When hexagonal tungsten phosphide in P6_3/mmc (at 2.5 GPa, started as NiAs type) is calculated with r2SCAN (remark: doubtful: it includes the strain energy of another functional's geometry), the enthalpy relative to the WC-type phase is 73.06 meV/atom.